{"compound": "the aqueous cleavage of the Si-O bond of Si(OH)3-OH by NH2O⁻", "system": "3 further explicit waters, etchant at 1 mol/L, associative path", "method": "r²SCAN-D4/SMD//B3LYP-D4", "remark": "this method missed its lab check", "overall free-energy barrier ΔG‡ (25 °C, largest climb from the reactants or any earlier minimum) [kJ mol⁻¹]": 72.9, "base-10 logarithm of the per-bond Eyring rate in s⁻¹ at 25 °C and an etchant concentration of 1 mol L⁻¹": 0.0}
{"compound": "H3O⁺-mediated Si–O bond hydrolysis in Si(OSiH3)F2–OSiH3 (SiO2 cluster model) in aqueous solution", "system": "microsolvated by 3 extra waters, 1 mol/L etchant, associative route", "method": "DLPNO-CCSD(T)/CBS//B3LYP-D4 plus ωB97M-V/SMD solvation", "remark": "this method missed its lab check; probably too high, as the hydronium must stay beside the bond", "overall free-energy barrier ΔG‡ (25 °C, largest climb from the reactants or any earlier minimum) [kJ mol⁻¹]": 90.6, "base-10 logarithm of the per-bond Eyring rate in s⁻¹ at 25 °C and an etchant concentration of 1 mol L⁻¹": -3.1}
{"compound": "reaction of GeF3-H with F⁻ in water that breaks the Ge–H bond", "system": "3 additional explicit water molecules, 1 M etchant, associative mechanism, second alternative to the lowest pathway found", "method": "DLPNO-CCSD(T)/CBS//B3LYP-D4 plus ωB97M-V/SMD solvation", "remark": "this method missed its lab check; rough, as a constrained structure stands in for a saddle; ωB97M-V's barriers for Ge and SiGe are far above those from measured etch rates", "overall free-energy barrier ΔG‡ (25 °C, largest climb from the reactants or any earlier minimum) [kJ mol⁻¹]": 116.4}
{"compound": "cleavage of the W–O bond by HF in water for the WO2(OH)-OWO2OH cluster model of WO3", "system": "3 additional explicit water molecules, 1 M etchant, alternative to the lowest pathway found, incoming group binds to the metal first", "method": "ωB97M-V/C-PCM//B3LYP-D4", "remark": "this method missed its lab check; the metal has fewer neighbors than in many solids, so may react far more easily than its film; the metal may hold too few waters; ωB97M-V's barriers on metals are below measured ones; forms with a further bridge, which can be much lower, were left out", "overall free-energy barrier ΔG‡ (25 °C, largest climb from the reactants or any earlier minimum) [kJ mol⁻¹]": 60.2}
{"compound": "cleavage of the In–P bond by H2SO4 in water for the In(OH)2(H2O)-PH2 cluster model of InP", "system": "3 more waters included explicitly, 1 mol dm⁻³ etchant with its components already associated, metal first takes up the new ligand", "method": "PBE0-D3(BJ)/SMD//B3LYP-D4", "remark": "this method missed its lab check; the metal has fewer neighbors than in many solids, so may react far more easily than its film; the metal may hold too few waters; ωB97M-V's barriers on metals are below measured ones", "overall free-energy barrier ΔG‡ (25 °C, largest climb from the reactants or any earlier minimum) [kJ mol⁻¹]": 78.5, "log₁₀(k_TST/s⁻¹) per bond (25 °C, [preassociated etchant] = 1 M)": -1.0}
{"compound": "Si–Cl bond scission by HF2⁻(aq) in the Si(SiH3)3–Cl cluster representing a halogen-etched Si surface", "system": "3 extra explicit H2O, [etchant] = 1 M, associative alternative to the lowest pathway found", "method": "PBE0-D3(BJ)/SMD//B3LYP-D4", "remark": "this method missed its lab check; rough, as a constrained structure stands in for a saddle", "overall free-energy barrier ΔG‡ (25 °C, largest climb from the reactants or any earlier minimum) [kJ mol⁻¹]": 77.8}
{"compound": "the aqueous cleavage of the Si-O bond of Si(CH=CH2)(OH)2-OSiH3 (a cluster model of a low-k film or a silane's monolayer) by water (helped by H3PO4)", "system": "3 further explicit waters, etchant at 1 mol/L, an alternative to the lowest path found, direct path with no adduct", "method": "r²SCAN-D4/SMD//B3LYP-D4", "remark": "this method missed its lab check", "overall free-energy barrier ΔG‡ (25 °C, largest climb from the reactants or any earlier minimum) [kJ mol⁻¹]": 81.9}
{"compound": "Si-C bond breaking in the Si(OH)3-CH2SiH3 model cluster for SiC or SiCO (etch species: HF2⁻, solvent: water)", "system": "1 further explicit water, etchant at 1 mol/L, associative path", "method": "DLPNO-CCSD(T)/CBS//B3LYP-D4 plus ωB97M-V/SMD solvation", "remark": "this method missed its lab check; B3LYP-D4 and ωB97M-V disagree, so the saddle may be misplaced; with so few waters the separated reactants lie too high, so the etchant seems too reactive", "overall free-energy barrier ΔG‡ (25 °C, largest climb from the reactants or any earlier minimum) [kJ mol⁻¹]": 137.6, "base-10 logarithm of the per-bond Eyring rate in s⁻¹ at 25 °C and an etchant concentration of 1 mol L⁻¹": -11.3}
{"compound": "breaking of the Si–N bond by aqueous HF plus H3O⁺ in a Si(NHSiH3)(OSiH3)(OH)-NHSiH3 cluster representing silicon oxynitride", "system": "microsolvated by 3 additional H2O, c(preassociated etchant) = 1 mol/L, associative path", "method": "ωB97M-V/C-PCM//B3LYP-D4", "remark": "this method missed its lab check; ωB97M-V's Si-N barriers are far below those from measured etch rates", "overall free-energy barrier ΔG‡ (25 °C, largest climb from the reactants or any earlier minimum) [kJ mol⁻¹]": 21.1, "log₁₀(k_TST/s⁻¹) per bond (25 °C, [preassociated etchant] = 1 M)": 9.1}
{"compound": "cleavage of the Si–Ge bond by HF in water for the Si(GeH3)(OH)2-GeH3 cluster model of SiGe", "system": "microsolvated by 3 extra waters, 1 mol/L etchant, associative route", "method": "DLPNO-CCSD(T)/CBS//B3LYP-D4 plus ωB97M-V/SMD solvation", "remark": "this method missed its lab check; ωB97M-V's barriers for Ge and SiGe are far above those from measured etch rates", "overall free-energy barrier ΔG‡ (25 °C, largest climb from the reactants or any earlier minimum) [kJ mol⁻¹]": 69.4, "base-10 logarithm of the per-bond Eyring rate in s⁻¹ at 25 °C and an etchant concentration of 1 mol L⁻¹": 0.6}
{"compound": "cleavage of the Ti–O bond by H3PO4 in water for the Ti(OH)2F-OTi(OH)3 cluster model of TiO2", "system": "3 additional explicit water molecules, 1 M etchant, pathway in which the metal first binds the incoming group", "method": "LC-ωPBE-D3(BJ)/SMD//B3LYP-D4", "remark": "this method missed its lab check; rough, as its top isn't a saddle; the metal has fewer neighbors than in many solids, so may react far more easily than its film; the metal may hold too few waters; ωB97M-V's barriers on metals are below measured ones; forms with a further bridge, which can be much lower, were left out", "activation free energy at 25 °C (largest rise from the reactants or any earlier minimum, on or off the pathway) [kJ mol⁻¹]": 50.4, "base-10 logarithm of the per-bond Eyring rate in s⁻¹ at 25 °C and an etchant concentration of 1 mol L⁻¹": 4.0}
{"compound": "oxidation of the Si–Si bond in the silicon cluster model SiF3–SiH3 by aqueous peracetic acid", "system": "explicit solvation by 3 extra waters, 1 molar etchant, oxidation in more than one elementary step", "method": "LC-ωPBE-D3(BJ)/SMD//B3LYP-D4", "remark": "this method missed its lab check", "overall free-energy barrier ΔG‡ (25 °C, largest climb from the reactants or any earlier minimum) [kJ mol⁻¹]": 71.8, "base-10 logarithm of the per-bond Eyring rate in s⁻¹ at 25 °C and an etchant concentration of 1 mol L⁻¹": 0.2}
{"compound": "aqueous cleavage of the Si-O bond of Si(OH)2-O in the ring Si(OH)2O(Si(OH)2O)2 (a cluster model of strained SiO2) by H3PO4", "system": "3 extra explicit H2O, [etchant] = 1 M, associative alternative to the lowest pathway found", "method": "PBE0-D3(BJ)/SMD//B3LYP-D4", "remark": "this method missed its lab check", "overall free-energy barrier ΔG‡ (25 °C, largest climb from the reactants or any earlier minimum) [kJ mol⁻¹]": 73.4}
{"compound": "wet-etch reaction in which aqueous HF2⁻ breaks the Ge-Ge bond of germanium modeled as a Ge(OH)3-GeH3 cluster", "system": "microsolvated by 3 extra waters, 1 mol/L etchant, associative route", "method": "r²SCAN-D4/SMD//B3LYP-D4", "remark": "this method missed its lab check; ωB97M-V's barriers for Ge and SiGe are far above those from measured etch rates", "overall free-energy barrier ΔG‡ (25 °C, largest climb from the reactants or any earlier minimum) [kJ mol⁻¹]": 124.9, "base-10 logarithm of the per-bond Eyring rate in s⁻¹ at 25 °C and an etchant concentration of 1 mol L⁻¹": -9.1}
{"compound": "aqueous-phase scission of the germanium–silicon bond in Ge(OH)2F-SiH3 (a molecular model for SiGe) by the F⁻ ion", "system": "microsolvated by 3 extra waters, 1 mol/L etchant, associative route", "method": "PBE0-D3(BJ)/SMD//B3LYP-D4", "remark": "this method missed its lab check; B3LYP-D4 and ωB97M-V disagree, so the saddle may be misplaced; ωB97M-V's barriers for Ge and SiGe are far above those from measured etch rates", "overall free-energy barrier ΔG‡ (25 °C, largest climb from the reactants or any earlier minimum) [kJ mol⁻¹]": 151.4, "base-10 logarithm of the per-bond Eyring rate in s⁻¹ at 25 °C and an etchant concentration of 1 mol L⁻¹": -13.7}
{"compound": "the aqueous cleavage of the In-As bond of In(OH)2(H2O)-AsH2 (a cluster model of InAs) by water (helped by NH3)", "system": "3 further explicit waters, etchant at 1 mol/L, a path on which the metal first binds the new group", "method": "PBE0-D3(BJ)/SMD//B3LYP-D4", "remark": "this method missed its lab check; the metal has fewer neighbors than in many solids, so may react far more easily than its film; the metal may hold too few waters; ωB97M-V's barriers on metals are below measured ones", "overall free-energy barrier ΔG‡ (25 °C, largest climb from the reactants or any earlier minimum) [kJ mol⁻¹]": 106.5, "base-10 logarithm of the per-bond Eyring rate in s⁻¹ at 25 °C and an etchant concentration of 1 mol L⁻¹": -5.9}
{"compound": "aqueous cleavage of the Si-O bond of SiF3-OSO2OH (a cluster model of SiO2 in sulfuric acid) by acid hydrolysis with H3O⁺", "system": "microsolvated by 3 extra waters, 1 mol/L etchant, associative route", "method": "ωB97M-V/SMD//B3LYP-D4", "remark": "this method missed its lab check; a lower path may exist; probably too high, as the hydronium must stay beside the bond", "overall free-energy barrier ΔG‡ (25 °C, largest climb from the reactants or any earlier minimum) [kJ mol⁻¹]": 24.7, "base-10 logarithm of the per-bond Eyring rate in s⁻¹ at 25 °C and an etchant concentration of 1 mol L⁻¹": 8.5}
{"compound": "Hf–O bond-breaking reaction of Hf(OH)3-OHf(OH)3 (HfO2 cluster model) in water with NH2OH as the O-nucleophile", "system": "3 additional explicit water molecules, 1 M etchant, alternative to the lowest pathway found, incoming group binds to the metal first", "method": "ωB97M-V/C-PCM//B3LYP-D4", "remark": "this method missed its lab check; the metal has fewer neighbors than in many solids, so may react far more easily than its film; the metal may hold too few waters; ωB97M-V's barriers on metals are below measured ones; forms with a further bridge, which can be much lower, were left out", "overall free-energy barrier ΔG‡ (25 °C, largest climb from the reactants or any earlier minimum) [kJ mol⁻¹]": 93.8}
{"compound": "oxidation of the Si–H bond in the silicon cluster model Si(SiH3)2F–H by peracetic acid in water", "system": "explicit solvation by 3 extra waters, 1 molar etchant, oxidation in more than one elementary step", "method": "ωB97M-V/SMD//B3LYP-D4", "remark": "this method missed its lab check", "overall free-energy barrier ΔG‡ (25 °C, largest climb from the reactants or any earlier minimum) [kJ mol⁻¹]": 87.1, "base-10 logarithm of the per-bond Eyring rate in s⁻¹ at 25 °C and an etchant concentration of 1 mol L⁻¹": -2.5, "dilute-limit log k at 25 °C (k = second-order Eyring rate constant per bond in M⁻¹ s⁻¹)": -2.5}
{"compound": "the aqueous cleavage of the P-O bond of PO(OH)2-OSi(OH)3 (a cluster model of phosphosilicate glass) by acid hydrolysis with H3O⁺", "system": "3 further explicit waters, etchant at 1 mol/L, associative path", "method": "LC-ωPBE-D3(BJ)/SMD//B3LYP-D4", "remark": "this method missed its lab check; probably too high, as the hydronium must stay beside the bond", "overall free-energy barrier ΔG‡ (25 °C, largest climb from the reactants or any earlier minimum) [kJ mol⁻¹]": 124.4, "base-10 logarithm of the per-bond Eyring rate in s⁻¹ at 25 °C and an etchant concentration of 1 mol L⁻¹": -9.0}
{"compound": "aqueous cleavage of the Si-C bond of Si(OH)3-C≡CH (a cluster model of a low-k film, as made or after a plasma) by acid hydrolysis with H3O⁺", "system": "microsolvated by 3 extra waters, 1 mol/L etchant, associative route", "method": "ωB97M-V/SMD//B3LYP-D4", "remark": "this method missed its lab check; probably too high, as the hydronium must stay beside the bond", "overall free-energy barrier ΔG‡ (25 °C, largest climb from the reactants or any earlier minimum) [kJ mol⁻¹]": 149.5, "base-10 logarithm of the per-bond Eyring rate in s⁻¹ at 25 °C and an etchant concentration of 1 mol L⁻¹": -13.4, "dilute-limit log k at 25 °C (k = second-order Eyring rate constant per bond in M⁻¹ s⁻¹)": -13.4}
{"compound": "Si-C bond-breaking step in wet etching of low-k SiCOH (modeled by the Si(OH)2F-CH3 cluster) by HF in water", "system": "3 extra explicit H2O, [etchant] = 1 M, associative alternative to the lowest pathway found", "method": "LC-ωPBE-D3(BJ)/SMD//B3LYP-D4", "remark": "this method missed its lab check", "overall free-energy barrier ΔG‡ (25 °C, largest climb from the reactants or any earlier minimum) [kJ mol⁻¹]": 153.8}
{"compound": "aqueous cleavage of the Sn-O bond of Sn(OH)3-OGa(OH)2(H2O) (a cluster model of an oxide of In, Ga, Zn or Sn, such as IGZO or ITO) by F⁻", "system": "3 additional explicit water molecules, 1 M etchant, pathway in which the metal first binds the incoming group", "method": "ωB97M-V/C-PCM//B3LYP-D4", "remark": "this method missed its lab check; the metal has fewer neighbors than in many solids, so may react far more easily than its film; the metal may hold too few waters; ωB97M-V's barriers on metals are below measured ones; forms with a further bridge, which can be much lower, were left out", "overall free-energy barrier ΔG‡ (25 °C, largest climb from the reactants or any earlier minimum) [kJ mol⁻¹]": 47.7, "base-10 logarithm of the per-bond Eyring rate in s⁻¹ at 25 °C and an etchant concentration of 1 mol L⁻¹": 4.4}
{"compound": "the aqueous cleavage of the Si-N bond of Si(OH)2-NH in the ring Si(OH)2NH(SiH2NH)3 (a cluster model of silicon nitride) by water", "system": "3 further explicit waters, in pure water, associative path", "method": "ωB97M-V/SMD//B3LYP-D4", "remark": "this method missed its lab check; a lower path may exist; ωB97M-V's Si-N barriers are far below those from measured etch rates", "overall free-energy barrier ΔG‡ (25 °C, largest climb from the reactants or any earlier minimum) [kJ mol⁻¹]": 87.3, "log10 of the pseudo-first-order Eyring rate constant per bond in s⁻¹ at 25 °C in pure water": -2.5}
{"compound": "H3PO4-assisted hydrolysis of the Si–N bond in SiH2(NH2)-NHSiH3 (a cluster model of H-rich nitride or polysilazane) in aqueous solution", "system": "microsolvated by 3 extra waters, 1 mol/L etchant, associative route", "method": "ωB97M-V/C-PCM//B3LYP-D4", "remark": "this method missed its lab check; probably overstates the barrier, as another protonated group would leave first; ωB97M-V's Si-N barriers are far below those from measured etch rates", "overall free-energy barrier ΔG‡ (25 °C, largest climb from the reactants or any earlier minimum) [kJ mol⁻¹]": 35.3, "base-10 logarithm of the per-bond Eyring rate in s⁻¹ at 25 °C and an etchant concentration of 1 mol L⁻¹": 6.6}
{"compound": "aqueous-phase rupture of the Si–O linkage by HF in SiF3-OAs(OH)2 (a cluster mimicking oxide doped with arsenic)", "system": "microsolvated by 3 extra waters, 1 mol/L etchant, associative route", "method": "LC-ωPBE-D3(BJ)/SMD//B3LYP-D4", "remark": "this method missed its lab check", "overall free-energy barrier ΔG‡ (25 °C, largest climb from the reactants or any earlier minimum) [kJ mol⁻¹]": 45.4, "base-10 logarithm of the per-bond Eyring rate in s⁻¹ at 25 °C and an etchant concentration of 1 mol L⁻¹": 4.8}
{"compound": "the aqueous cleavage of the Si-N bond of Si(NH2)2(OH)-NHSiH3 (a cluster model of silicon nitride) by OH⁻", "system": "3 further explicit waters, etchant at 1 mol/L, associative path", "method": "r²SCAN-D4/SMD//B3LYP-D4", "remark": "this method missed its lab check; ωB97M-V's Si-N barriers are far below those from measured etch rates", "overall free-energy barrier ΔG‡ (25 °C, largest climb from the reactants or any earlier minimum) [kJ mol⁻¹]": 58.0, "base-10 logarithm of the per-bond Eyring rate in s⁻¹ at 25 °C and an etchant concentration of 1 mol L⁻¹": 2.6}
{"compound": "H3PO4-induced Ga–O cleavage of Ga(OH)2(H2O)–OSn(OH)3 in the aqueous phase (cluster representing an oxide of In, Ga, Zn or Sn, such as IGZO or ITO)", "system": "3 additional explicit water molecules, 1 M etchant, pathway in which the metal first binds the incoming group", "method": "PBE0-D3(BJ)/SMD//B3LYP-D4", "remark": "this method missed its lab check; rough, as its top isn't a saddle; the metal has fewer neighbors than in many solids, so may react far more easily than its film; the metal may hold too few waters; ωB97M-V's barriers on metals are below measured ones; forms with a further bridge, which can be much lower, were left out", "overall free-energy barrier ΔG‡ (25 °C, largest climb from the reactants or any earlier minimum) [kJ mol⁻¹]": 28.7, "base-10 logarithm of the per-bond Eyring rate in s⁻¹ at 25 °C and an etchant concentration of 1 mol L⁻¹": 7.8}
{"compound": "cleavage of the Ge–S bond by HCl in water for the GeH2(OH)-SGeH3 cluster model of GeS2", "system": "3 extra explicit H2O, [preassociated etchant] = 1 M, direct route, no adduct", "method": "r²SCAN-D4/SMD//B3LYP-D4", "remark": "this method missed its lab check", "overall free-energy barrier ΔG‡ (25 °C, largest climb from the reactants or any earlier minimum) [kJ mol⁻¹]": 56.7, "log₁₀(k_TST/s⁻¹) per bond (25 °C, [preassociated etchant] = 1 M)": 2.9}
{"compound": "wet-etch reaction in which aqueous HF2⁻ breaks the Ge-Ge bond of germanium modeled as a GeH2F-GeH3 cluster", "system": "with 3 extra explicit water molecules and 1 M etchant, via a direct route with no adduct, other than the lowest route identified", "method": "LC-ωPBE-D3(BJ)/SMD//B3LYP-D4", "remark": "this method missed its lab check; ωB97M-V's barriers for Ge and SiGe are far above those from measured etch rates", "overall free-energy barrier ΔG‡ (25 °C, largest climb from the reactants or any earlier minimum) [kJ mol⁻¹]": 153.6}
{"compound": "Si-O bond-breaking step in wet etching of low-k SiCOH (modeled by the Si(OSiH3)2(CH3)-OSiH3 cluster) by H3PO4 in water", "system": "microsolvated by 3 extra waters, 1 mol/L etchant, associative route", "method": "ωB97M-V/SMD//B3LYP-D4", "remark": "this method missed its lab check", "overall free-energy barrier ΔG‡ (25 °C, largest climb from the reactants or any earlier minimum) [kJ mol⁻¹]": 88.0, "base-10 logarithm of the per-bond Eyring rate in s⁻¹ at 25 °C and an etchant concentration of 1 mol L⁻¹": -2.6, "dilute-limit log k at 25 °C (k = second-order Eyring rate constant per bond in M⁻¹ s⁻¹)": -2.6}
{"compound": "the aqueous cleavage of the Si-O bond of Si(OH)3-OSiH3 (a cluster model of SiO2) by H3PO4 with H3O⁺", "system": "3 further explicit waters, etchant at 1 mol/L, its parts already together, an alternative to the lowest path found, associative path", "method": "ωB97M-V/C-PCM//B3LYP-D4", "remark": "this method missed its lab check", "overall free-energy barrier ΔG‡ (25 °C, largest climb from the reactants or any earlier minimum) [kJ mol⁻¹]": 75.0}